DFT results

1. MgCd4Te5 (R3m, #160), (11-20) facet, 9.2 Å film: SG4 EA 3.66 eV
2. RbAlS2 (Ama2, #40), (110) facet, 13.1 Å film: LDA ionization potential (IP) 5.48 eV
3. TiIr3O8 (R-3), Cl substituting for O (next to 3 Ir), 1 in 16: r2SCAN N(E) within ~0.4 eV of EF 0.482 states/eV per atom
4. germanium selenide, aluminum on the germanium site (Al_{Ge}) in a sheet, 3.7% Al: HISS (remark: doubtful) EA 3.30 eV
5. In4Se3S (P2/m, #10): r2SCAN+rVV10 computed minimum vertical band gap 1.003 eV
6. GaAl4AsSb4 (R3m): HISS computed energy band gap 0.63 eV
7. C15 LaRh2 (Fd-3m), Pt substituting for Rh, 1 in 16: OFR2 (remark: doubtful) N(E) within ~0.4 eV of EF 0.623 states/eV per atom
8. Te4O9 (R-3), Cu substituting for Te (6-fold site), 1 in 8: r2SCAN+rVV10 unit-cell parameter a 9.275 Å, unit-cell parameter c 14.05 Å, average nearest-neighbor distance at the 6-coordinate dopant site 1.904 Å, ΔV/V (per-atom volumes) -3.404 %
9. barium indate (C2/m, #12): HSE06 electron effective mass 0.33 m0
10. Au2GaSb (I-42d), (110) surface, 9.6 Å film: HSE06 computed energy band gap 0.00 eV
11. TiTa3 (P4/mmm, #123), neutral tantalum vacancy (V_{Ta}) (next to 4 Ta and 4 Ti), 32-atom cell, Ti-rich: PBEsol defect formation energy 2.61 eV
12. HfTiGe2O8 (Cm, #8): PBEsol computed largest energy gap near the Fermi level 2.903 eV, computed energy gap between occupied and unoccupied states 2.903 eV
13. 4H hexagonal silver, magnesium on a lattice site (Mg_{Ag}) (site 1 of 2), 1 in 48: PBEsol substitution energy -0.67 eV
14. LaZrN2 (R-3m, #166): v2-sregTM N(E) within ~0.4 eV of EF 0.280 states/eV per atom
15. SrGaAlS4 (P4/nbm), (101) surface, 9.2 Å film: TM ionization potential (IP) 6.05 eV
16. YNi4Cd (F-43m): r2SCAN atomic volume 14.1 A^3/atom
17. TaMo3Se8 (P-6m2, #187): GFN1-xTB (tight binding) (remark: doubtful: it relaxed to a cell whose proportions differ from the given one's by over 8%) N(E) within ~0.4 eV of EF 0.334 states/eV per atom
18. chalcopyrite CuTlS2 (I-42d, #122): HSE06 computed energy gap between occupied and unoccupied states 0.043 eV
19. beta-molybdenum disilicide (P6222, #180): r2SCAN E_f -0.43 eV atom⁻¹; vs measured: MoSi2 (tetragonal, I4/mmm): formation enthalpy = -131.9 kJ/mol
20. SrRh3Zn2 (P6/mmm, #191): PBEsol bulk modulus K 132 GPa
21. VMn3Te8 (R-3m, #166), free-standing 2D crystal, 2 layers: HSE06 N(E) within ~0.2 eV of EF 0.284 states/eV per atom, spin polarisation near the Fermi level 61.07 %, maximum local spin moment 3.951 μ_B
22. SrO4Cl2, free-standing 2D crystal: HSE06 EA 1.07 eV
23. KRhF6 (R-3), (11-20) surface, 11.2 Å film: r2SCAN maximum local spin moment 1.117 μ_B
24. ZrCo2Ni4 (I4/mmm, #139), (101) facet, 7.3 Å film: AM05 work function φ 4.40 eV
25. TiNi4P2 (P42/mnm), (001) surface, 8.8 Å film: r2SCAN+rVV10 surface energy γ 2.40 J m⁻²
26. Mg4CuZn, (100) slab, about 13 Å thick, with Ca for the outermost Mg: r2SCAN work function φ 2.90 eV
27. RbAg3Te2 (C2/m), (110) surface, 8.7 Å film: HISS+SOC (remark: doubtful: it includes the strain energy of another functional's geometry) surface energy γ 0.26 J m⁻²
28. Sr3Au2Ga4 (C2/m, #12): HSE06 computed energy band gap 0.00 eV
29. La2SnGe2 (P4/mbm, #127), antimony on the tin site (Sb_{Sn}), 1 in 6: HISS N(E) within ~0.4 eV of EF 0.347 states/eV per atom
30. Ag7Cu3 (P4mm, #99): HSE06 computed energy band gap 0.00 eV
31. Ba2Ta2O7 (C2/m), neutral O vacancy (site 3 of 3), 33-atom cell: DD-RSH-CAM computed energy gap between occupied and unoccupied states 4.006 eV
32. FeCoNi (P4/mmm, #123): PBEsol single-crystal elastic constant C13 168.9 GPa, single-crystal elastic constant C33 308.3 GPa, single-crystal elastic constant C44 139.8 GPa, maximum local spin moment 2.406 μ_B, Hill-averaged Poisson ratio 0.295, vL (polycrystal) 6.141 km s⁻¹; vs measured: FeCoNi (Fm-3m): Poisson's ratio = 0.35 (polycrystal)